{"compound": "Ni3Pt6InSn2Sb6", "space_group": "#63", "method": "r²SCAN", "volume [Å³/atom]": 19.4}
{"compound": "MgCd4Te5", "space_group": "#119", "method": "r2SCAN+rVV10", "formation energy [eV/atom]": -0.62}
{"compound": "spinel ZnCr2S4", "space_group": "#227", "method": "r²SCAN", "formation energy [eV/atom]": -1.07}
{"compound": "Rb2BeSiO4", "space_group": "#186", "method": "r²SCAN", "bulk modulus [GPa]": 99}
{"compound": "Zr8O3N2", "space_group": "#12", "system": "(310) surface", "method": "r²SCAN", "surface energy [J/m2]": 1.92}
{"compound": "In6S7", "space_group": "P21/m", "method": "HSE06", "complexity factor of the holes in HSE06": 1.0, "hole mass in HSE06, in the lightest direction [mₑ]": 0.35, "hole mass in HSE06, in the heaviest direction [mₑ]": 0.90, "least vertical distance from the holes' band to the next, near its edge, in HSE06 [eV]": 0.50, "assured complexity factor of the holes in HSE06": 1.0, "assured density-of-states mass of the holes in HSE06 [mₑ]": 0.52}
{"compound": "NiTi(PO4)2", "space_group": "C2/m", "method": "r2SCAN+U", "density [g/cm³]": 3.80, "energy above competing phases [meV/atom]": 30}
{"compound": "Cs2Ba4CuZn4Ge5Si24", "space_group": "#82", "method": "r²SCAN", "bulk modulus [GPa]": 71}
{"compound": "NiZn3", "space_group": "#221", "method": "r²SCAN", "shear modulus [GPa]": 44, "Young's modulus [GPa]": 120}
{"compound": "Ba2HgTe2", "space_group": "P4/nmm", "method": "r2SCAN+rVV10", "density [g/cm³]": 6.18, "energy above competing phases [meV/atom]": 70, "cohesive energy [eV/atom]": 3.66}
{"compound": "HfPo2O6", "space_group": "#136", "method": "r²SCAN", "density [g/cm³]": 8.79, "energy above competing phases [meV/atom]": 82, "cohesive energy [eV/atom]": 4.99}
{"compound": "NiAuSn8", "space_group": "C222", "system": "(100) surface", "method": "RPBE", "adsorption energy of CH3 by RPBE [eV]": 1.00}
{"compound": "Y4AgGe2Si3", "space_group": "R-3m", "method": "r²SCAN", "net magnetic moment [μB/atom]": 0.00}
{"compound": "Na2Sr3CaZn5Si5", "space_group": "R3m", "method": "r2SCAN+rVV10", "volume [Å³/atom]": 22.3}
{"compound": "MgHf3B8", "space_group": "#191", "system": "(10-11) surface", "method": "r²SCAN", "surface energy [J/m2]": 3.09}
{"compound": "Cu2HgSnSe3S", "space_group": "#8", "method": "r²SCAN", "formation energy [eV/atom]": -0.34}
{"compound": "Ta2GeC", "space_group": "#194", "system": "(10-10) surface", "method": "r²SCAN", "surface energy [J/m2]": 1.99}
{"compound": "BaSr2Fe2N4", "space_group": "#2", "method": "r²SCAN", "largest atomic moment [μB]": 1.74, "magnetisation [T]": 0.00, "lead of parallel spins over the best other order [meV per magnetic atom]": -252.9}
{"compound": "Ni7Nb16VO48", "space_group": "#5", "method": "r2SCAN+U", "formation energy [eV/atom]": -2.68}
{"compound": "As4S4", "space_group": "#15", "system": "(110) surface", "method": "r2SCAN+rVV10", "ionization energy [eV]": 5.75}
{"compound": "NbCoSn", "space_group": "F-43m", "method": "r²SCAN", "formation energy [eV/atom]": -0.30}
{"compound": "Sc11Ge10", "space_group": "#139", "method": "r²SCAN", "density [g/cm³]": 5.02, "energy above competing phases [meV/atom]": 17, "cohesive energy [eV/atom]": 4.85, "states at Fermi level [per eV per atom]": 0.51}
{"compound": "LaZn3As3", "space_group": "#12", "method": "PBEsol", "density [g/cm³]": 6.14, "energy above competing phases [meV/atom]": 37, "states at Fermi level [per eV per atom]": 0.20}
{"compound": "HgGe7V16O48", "space_group": "P-1", "method": "r2SCAN+U", "formation energy [eV/atom]": -2.17}